Task: estimate the LAK result for a 2D sheet of GeSSe (remark: doubtful).
Answer: VBM depth below vacuum 6.43 eV